{"compound": "Nb5 Ta3", "space_group": "#123", "system": "neutral Nb vacancy (site 3 of 3), 32-atom cell", "method": "r²SCAN", "density of states within about 0.4 eV of the Fermi level [states/eV per atom]": 1.304}
{"compound": "Hf1 N6 Nb1 Ti4", "space_group": "#6", "method": "rVV10", "density of states within about 0.4 eV of the Fermi level [states/eV per atom]": 0.414}
{"compound": "A15 V3Ge", "space_group": "#223", "system": "neutral Ge vacancy, 32-atom cell", "method": "DFT-LDA", "density of states within about 0.4 eV of the Fermi level [states/eV per atom]": 1.373}
{"compound": "B3 Ru2", "space_group": "#194", "system": "Ru-site Sc, 1 in 16", "method": "r²SCAN", "density of states within about 0.4 eV of the Fermi level [states/eV per atom]": 0.227}
{"compound": "Ag13 Pd3", "space_group": "#38", "method": "r²SCAN+D3(BJ)", "density of states within about 0.4 eV of the Fermi level [states/eV per atom]": 0.240}
{"compound": "F6 Mg1 V1", "space_group": "#148", "system": "neutral antisite vanadium on the Mg sublattice, 32-atom cell", "method": "r²SCAN", "remark": "doubtful: the run may have ended in a false, metastable or unconverged electronic or spin state", "density of states within about 0.4 eV of the Fermi level [states/eV per atom]": 0.290}
{"compound": "Al6 Co1 Ru5", "space_group": "#123", "method": "MS0", "density of states within about 0.4 eV of the Fermi level [states/eV per atom]": 0.671}
{"compound": "Ir4 La2 Sb3 Sc1", "space_group": "#21", "method": "optB86b-vdW", "density of states within about 0.4 eV of the Fermi level [states/eV per atom]": 0.649}
{"compound": "Cu2 Si4 Ti1 Zr1", "space_group": "#99", "system": "neutral Zr vacancy, 32-atom cell", "method": "HSE12s", "density of states within about 0.4 eV of the Fermi level [states/eV per atom]": 0.323}
{"compound": "YbNi2As2", "space_group": "Fmmm", "method": "MS2", "density of states within about 0.4 eV of the Fermi level [states/eV per atom]": 0.538}
{"compound": "Mo1 Re1 S8 V2", "space_group": "#25", "system": "neutral S vacancy (next to 2 Mo and 1 V), 24-atom cell", "method": "rVV10", "density of states within about 0.4 eV of the Fermi level [states/eV per atom]": 0.327, "spin polarisation near the Fermi level [%]": -1.94, "net spin moment of the cell [μB]": 0.241, "largest spin moment on one atom [μB]": 0.132}
{"compound": "Mo3 Te8 Ti1", "space_group": "#25", "system": "Te-site Sb (site 3 of 4), 1 in 16", "method": "HSE", "density of states within about 0.4 eV of the Fermi level [states/eV per atom]": 0.274}
{"compound": "antiperovskite Sc3InN", "space_group": "#221", "system": "In-site Cd, 1 in 7", "method": "HSE", "density of states within about 0.4 eV of the Fermi level [states/eV per atom]": 0.370}
{"compound": "YScAgCu", "space_group": "P4mm", "system": "Pd substituting for Cu, 1 in 8", "method": "DFT-LDA", "density of states within about 0.4 eV of the Fermi level [states/eV per atom]": 0.846}
{"compound": "Ga2 In6 Sr1", "space_group": "#123", "method": "HSE", "density of states within about 0.4 eV of the Fermi level [states/eV per atom]": 0.377}
{"compound": "Co3 Mo4", "space_group": "#65", "system": "neutral C in an interstitial position, 28-atom cell", "method": "HSE", "density of states within about 0.4 eV of the Fermi level [states/eV per atom]": 0.603}